Simulation summary

When Mg3Hg2S4Se in #160 ((0001)-plane biaxial strain: +2%) is calculated with PW91, the theoretical direct gap E_g,dir is 0.581 eV.
We ran HSE06@PBE on AlGaIn2N4 in #156 (at a pressure of 9 GPa) and found that its theoretical direct gap E_g,dir is 1.784 eV.